Q: What does r2SCAN+rVV10 give for perovskite-type CaTiO₃ in which lanthanum replaces 2 of the calcium atoms and aluminum replaces 2 of the titanium atoms in 8 formula units (stress-free P1 structure, one SQS configuration, axes of the pseudocubic cell with a ≤ b ≤ c) (remark: not checked against measurements)?
A: The cell length a is 3.804 Å, the lattice constant b is 3.806 Å, the unit cell parameter c is 3.818 Å and the volume per formula unit is 55.27 Å3.

Q: What does PBEsol give for oxygen-deficient Al-doped rutile TiO₂ (2 Ti-site Al and 1 O vacancy in 16 f.u.) (most stable configuration found, (110)-oriented film at 50% of the strain needed to lattice-match MoO₂, Cm symmetry, axes of the ideal rutile cell (a ≤ b)) (remark: not checked against measurements; the rutile cell can't hold a distortion that may lower it; for one orientation of the dopants)?
A: The cell length a is 4.667 Å, the lattice constant b is 4.667 Å, the unit cell parameter c is 2.853 Å and the volume per formula unit is 31.07 Å3.

Task: estimate the r2SCAN+rVV10 result for polar orthorhombic (Pca21) Hf₀.₅Zr₀.₅O₂ with Mg on 3.12% of the cation sites and compensating vacancies on 1.56% of the O sites ((111) film, in-plane biaxial strain +3%, a single quasi-random Zr₁₆Hf₁₅MgO₆₃ configuration) (remark: not checked against measurements).
Answer: a-axis lattice parameter 5.313 Å, b 5.106 Å and c lattice parameter 5.116 Å

Task: estimate the LDA result for Ca/Ta co-substituted anatase TiO₂ with 1 Ca and 2 Ta on the Ti sublattice per 16 f.u. (most stable arrangement identified, P1 cell fully relaxed at 0 GPa, ideal anatase axis convention with a ≤ b) (remark: not checked against measurements).
Answer: cell length a 3.775 Å, lattice constant b 3.776 Å, unit cell parameter c 9.684 Å, volume per formula unit 34.51 Å3 and maximum lattice angle deviation from 90° 0.2 °